Computed values

CCSD(T)//ωB97X-D3(BJ) gives gaseous Sc(NH2) (name: amidoscandium) (remark: not checked against measurements) a vertical detachment energy (VDE) of the anion of 0.58 eV.

transition-state theory on r2SCAN+rVV10 predicts that the reaction Hf(NO3)4 → HfN4O12* (with its ring open) at a full inhibitor layer of butanethiol (bound by BuSH → C4H9S* + ½ H2; 5.7 per nm²) on Ru (0001), bare (1.57 nm² cell, gas at 10 Pa) (remark: not checked against measurements; an unconfirmed saddle; the adsorbed precursor is ionized, so this holds only at about one per cell; the inhibitors move aside, over an unknown barrier; with estimated vibrations) has an Arrhenius Ea of the reaction from the adsorbed state at 250 °C of 2.31 eV, a lg(A/s⁻¹) for the forward reaction of the adsorbed reactant, T = 250 °C of 12.0 and a log10(k/s⁻¹) from the adsorbed state at 250 °C of -10.3.

r2SCAN+rVV10 gives SiH4 adsorbed on α-cristobalite SiO2(101) with 4.9 NH2 per nm² (coverage 0.61 per nm², intact) (remark: the surface is metastable, as it has a lower form) a shortest adsorbate-surface Si(ads)···N(surf) contact (non-bonded) of 3.29 Å and a largest Si-H bond length change upon adsorption of 0.012 Å.

rev-vdW-DF2 gives P adatom overlayer on Pt(111) (1.29 nm² cell) an electron work function at a surface coverage of 0.8 nm⁻² of 5.81 eV, an average Bader charge per adsorbate at a coverage of 0.8 nm⁻² of 0.45 e, an electron work function at a surface coverage of 2.3 nm⁻² of 5.53 eV, an average Bader charge per adsorbate at a coverage of 2.3 nm⁻² of 0.45 e, an electron work function at a surface coverage of 4.7 nm⁻² of 5.24 eV and an average Bader charge per adsorbate at a coverage of 4.7 nm⁻² of 0.43 e.

DD-r2SCAN gives a native carbon interstitial paired with a hydrogen interstitial (C_i–H_i) in 4H-SiC (in its lowest form at each charge) (remark: not checked against measurements) a relaxation volume of the defect with charge -1, electron chemical potential at the VBM of 13.8 Å³, a defect relaxation volume in charge state -1 at EF = E_CBM of 13.3 Å³, a strain derivative of the defect formation energy, dE_f/dε, for biaxial tension in the (001) plane, q = -1, EF at the VBM of -453 meV/%, a rate of change of the formation energy with uniaxial-stress tensile strain along [100], q = -1, Fermi energy at the valence band edge, lowest value over orientations of -221 meV/% and a strain coefficient of the formation energy (tension positive) for uniaxial loading along [100] with free lateral relaxation, most positive over orientations, charge -1, Fermi level at EV of -136 meV/%.

rev-vdW-DF2 predicts that Nb on Mo's site beside N on S's site in free-standing monolayer 2H-MoS2 (remark: not checked against measurements) has a formation energy when neutral (from bcc Nb, N2 gas, bcc Mo and α-S) of 1.14 eV.

PBE0-D3(BJ) gives the gas-phase reaction SbH2(SiH3) → SbH + SiH4 (remark: not checked against measurements) an enthalpy change of the reaction at 298 K of 129.8 kJ/mol and a ΔS of reaction at T = 298 K and p = 1 bar of 111 J/(mol K).

HSE06 ΔSCF on r2SCAN+rVV10 geometries predicts that a C atom (in C2HF3O2; bonded to 3 F and C) of reacted CF3COOH (inserted into a surface Si-Si bond) on Si(100)-(2×1), with one Cl on each dimer atom (coverage 0.85 per nm²) (remark: not checked against measurements; other products may be lower; less sure, as electrons probably drifted into a level that the hole pulls down) has a C 1s binding energy shift relative to C bonded to 3 F and C in gas-phase CF3COOH of -1.73 eV.

r²SCAN gives an O atom (bonded to 1 Ga and 2 Zn; 3.64 Å from the defect) at interstitial H (charge +1; as a hydroxyl; nearest metals Ga at 2.4 Å, In at 2.7 Å, Ga at 3.3 Å, Zn at 3.5 Å and Ga at 3.7 Å) in low-density amorphous InGaZnO4 (4.75 g/cm³) (remark: such values missed their lab check; a learned potential made the glass) a ¹⁷O NMR quadrupolar coupling parameter C_Q of 4.66 MHz and an electric field gradient asymmetry parameter of 0.49.

optB88-vdW//rev-vdW-DF2 predicts that AlH2(dmap) adsorbed on Al-terminated θ-CuAl2(001) (dmap: 1-dimethylamino-2-propoxide) (remark: the same calculation in rev-vdW-DF2 missed its lab check on binding energies) has an adsorption free energy in the harmonic approximation at 200 °C and 10 Pa of -0.81 eV, an adsorption free energy in the harmonic approximation at 300 °C and 10 Pa of -0.51 eV and an adsorption free energy in the harmonic approximation at 400 °C and 10 Pa of -0.21 eV.

PBEsol ΔSCF on r2SCAN+rVV10 geometries predicts that a Hf atom (in Br2HHfO; bonded to O and 2 Br, and to 3 O of the surface) of the adsorbed product of the step O-HfBr3* + H2O → O-HfBr2(OH)* + HBr (earlier: HfBr4 binds at O-H and loses Br as HBr) on HfO2(-111) (monoclinic, hydroxylated, 2.3 terminal OH nm⁻² + 2.3 bridging OH nm⁻²) (coverage 0.76 per nm²) (remark: not checked against measurements; the product may have lower forms; less sure for a transition metal in a compound) has a Hf 4f7/2 binding energy shift relative to Hf bonded to 4 Br in gas-phase HfBr4 of -2.10 eV.

PBEsol gives Li2PdIn (space group F-43m) (remark: not checked against measurements) a spin-summed Fermi surface area of 34.3 Å⁻², a Fermi velocity averaged over the Fermi surface of 9.49 ×10⁵ m/s and a g(EF), electronic density of states per atom at the Fermi level of 0.368 states/(eV atom).

r2SCAN+rVV10 predicts that a surface O atom (bonded to 4 Zr; 2.6 Å below the surface's top heavy atom; one of 6 alike) of hydroxylated (-111) face of monoclinic-phase ZrO2 bearing 4.5 bridging OH groups per square nanometer has a minimum bond distance r_min(O–Zr) of 2.14 Å and a length of the longest oxygen–zirconium bond of 2.25 Å.

ωB97M-V/C-PCM//B3LYP-D4 gives aqueous-phase rupture of the Ge–Si linkage in GeH2(SiH3)-SiH3, a cluster mimicking SiGe, by OH⁻ in the presence of N(CH3)4⁺ (3 further explicit waters, etchant at 1 mol/L, its parts already together, direct path with no adduct) (remark: this method missed its lab check; no saddle was found, so a constrained structure stands in for it) a TS1 Gibbs energy at 25 °C referenced to the separated reactants (germanium–oxygen bond formation, germanium–silicon bond cleavage and hydrogen transfer) of 97.9 kJ/mol.

transition-state theory on r2SCAN+rVV10 predicts that MoO2Cl2 adsorbed on a full inhibitor layer of 1,3-diisopropylimidazol-2-ylidene (bound by IiPr → IiPr*; 0.9 per nm²) on amorphous Al2O3 film surface with an areal OH density of 7.2/nm² (1.11 nm² cell, gas at 10 Pa) (remark: not checked against measurements; one patch of a glass that a learned potential made; the slab has a lower form; with estimated vibrations) has a log10 θeq of the intact molecule at 400 °C, neglecting reactions of -0.4.

HSE06 ΔSCF on r2SCAN geometries predicts that a tellurium dopant on an oxygen site (Te_O) in cubic In2O3 (charge 0, atom: O with 4 In at 2.10 to 2.57 Å and 1 Te at 2.68 Å, 2.7 Å from the defect) (remark: such values missed their lab check) has a change in oxygen 1s binding energy from its perfect-crystal value of -0.64 eV.

optB88-vdW on rev-vdW-DF2 geometries gives an ordered monolayer of the thiol C12H10S (R-SH → RS* + ½ H2, R = biphenyl-4-yl) on pristine TiN(100) (3.74 molecules per nm², 1 per cell) (remark: not checked against measurements) an energy change per molecule on reaction of the gas with the uncoated surface (negative if energy is released) of -2.23 eV.

r2SCAN+rVV10//rev-vdW-DF2 gives AlHI adsorbed on the Mo (110) facet (remark: the same calculation in rev-vdW-DF2 missed its lab check; an adsorbate has partly split; some starts fell apart, so it may be short-lived) a formation energy with respect to solid Al and gas-phase HI of -3.33 eV.

r2SCAN-D4//ωB97X-D3(BJ) predicts that the gas-phase electron–SnOI collision process yielding the SnI⁺ fragment ion, a neutral O atom and 2 free electrons (remark: not checked against measurements) has a thermodynamic threshold (T = 0 K) of 10.62 eV.

HSE06 on r2SCAN geometries predicts that a Ga atom (bonded to 4 O at 1.84 to 1.90 Å) in non-crystalline In–Ga–Zn oxide with [In]:[Ga]:[Zn] = 1:3:2 (defect-free, quenched sample 1) (remark: such values missed their lab check; a learned potential made the glass) has a NQCC C_Q for Ga-71 of 12.2 MHz.

rev-vdW-DF2 predicts that the reaction IrCp(CO)* → Ir(CO)* + (Cp)* on Ir(211) (remark: this method missed its lab check; no saddle, as the path falls straight to the products) has an activation energy along the proposed path, from the adsorbed reactant of 0.37 eV.

r2SCAN+rVV10 predicts that charge-compensated Y/Ce co-doped polar orthorhombic HfO2 (Pca2_1) with Y on 12.5% and Ce on 6.25% of cation sites and vacancies on 3.12% of O sites (stress-free, one quasi-random Hf26Y4Ce2O62 cell) (remark: not checked against measurements; the polar phase is strongly distorted) has an orientationally averaged ε∞ of 4.76.

ωB97M-V//ωB97X-D3(BJ) gives gaseous InCl2 (name: indium dichloride) (remark: not checked against measurements) a vertical ionisation energy (VIE) of 9.12 eV, an ionization energy (adiabatic) of 8.09 eV, an electron affinity at the fixed neutral geometry of 2.70 eV, an electron affinity E(optimized neutral) − E(optimized anion) of 3.31 eV and a vertical detachment energy (VDE) of the anion of 3.74 eV.

HISS + transition-state theory with r2SCAN prefactors predicts that interstitial H in amorphous In-Ga-Zn oxide (In:Ga:Zn = 1:3:6) (154-atom sample no. 5) (remark: a learned potential made the glass; the activation energy is too high, to judge by measurements; the highest saddle's energy is only estimated) has a base-10 logarithm of the defect diffusivity in cm²/s at 100 °C in the +1 charge state of -21.8, a base-10 logarithm of the defect diffusivity in cm²/s at 200 °C in the +1 charge state of -17.6, a base-10 logarithm of the defect diffusivity in cm²/s at 300 °C in the +1 charge state of -14.8 and a base-10 logarithm of the defect diffusivity in cm²/s at 400 °C in the +1 charge state of -12.9.

HSE06+rVV10 on r2SCAN+rVV10 geometries gives isolated Bi atom on substrate-free 1H-WS2 single layer with a same-side S vacancy pair on nearest-neighbour sites of the upper face (remark: not checked against measurements) an activation energy for passing through the sheet from above, starting from the landing site of 7.85 eV and a penetration barrier from below, relative to the landing site of 4.90 eV.

HSE06 predicts that a lanthanum dopant on a gallium site (La_Ga) in alpha-GaN has a nearest-neighbour La–N distance, charge state +1 of 2.24 Å, a displacement of La from the lattice site in charge state +1 of 0.23 Å, a nearest-neighbour La–N distance, charge state 0 of 2.25 Å and a displacement of La from the lattice site in charge state 0 of 0.03 Å.

harmonic transition-state theory on optB88-vdW//rev-vdW-DF2 gives MoO2N* → MoO2* + N* on the Mo/N-terminated β-Mo2N(001) surface (remark: the same calculation in rev-vdW-DF2 missed its lab check on barriers) a base-10 logarithm of the forward reaction rate constant in s⁻¹ at 200 °C of 4.4, a base-10 logarithm of the forward reaction rate constant in s⁻¹ at 300 °C of 6.0, a base-10 logarithm of the forward reaction rate constant in s⁻¹ at 400 °C of 7.0 and a base-10 logarithm of the per-site reverse rate constant in s⁻¹ at 300 °C and unit coverages of 1.7.

HSE06 on r2SCAN geometries predicts that a Zn atom (bonded to 5 O at 1.94 to 2.21 Å) in non-crystalline In–Ga–Zn oxide with [In]:[Ga]:[Zn] = 3:1:1 (defect-free, quenched sample 2) (remark: such values missed their lab check; a learned potential made the glass) has a QCC C_Q for Zn-67 of -14.5 MHz.

CCSD(T)//ωB97X-D3(BJ) gives the VCl + O channel of gas-phase VOCl dissociation (remark: not checked against measurements; some of this molecule's thresholds have a large triples correction) a 0 K bond dissociation energy of 6.80 eV.

r²SCAN gives the 11 non-hydroxyl O atoms (those within 4 Å of the defect) at interstitial H (charge -1; as a hydroxyl; nearest metals Zn at 2.5 Å, Zn at 2.5 Å, Zn at 2.5 Å, Zn at 2.6 Å and Zn at 3.1 Å) in non-crystalline In–Ga–Zn oxide with [In]:[Ga]:[Zn] = 1:1:4 (remark: not checked against measurements; a learned potential made the glass; metals trap two of the electrons, and in HSE06 such forms are almost never as stable as charge +1; without the cell's charged background, about 0.2 eV higher per unit of positive charge) an average initial-state O 1s core-level binding energy shift relative to the same atoms in the defect-free structure of -0.06 eV.

rev-vdW-DF2 predicts that Pt in place of one W atom 3.1 Å below the W(100) surface has a z(Pt) − z(top atoms of clean surface) of -3.06 Å, a Pt off-centering distance of 0.04 Å, a distance between Pt and the closest W atom of 2.74 Å, a Bader charge on Pt of -1.11 e and a maximum atomic displacement d_max in the host of 0.08 Å.

r²SCAN predicts that orthorhombic Lu3Ir2Ge3 (space group #63) (r2SCAN structure, axes a < b < c) has a product of bulk resistivity and electron mean free path for current along a, with constant mean free path of 16.6 ×10⁻¹⁶ Ω m², a (ρ₀λ)_b, constant mean free path of 35.3 ×10⁻¹⁶ Ω m², a resistivity–mean free path product for transport along c, constant-λ approximation of 29.2 ×10⁻¹⁶ Ω m² and a ρ×λ figure of merit (constant mean free path, from the isotropic average of the conductivity tensor) of 24.4 ×10⁻¹⁶ Ω m².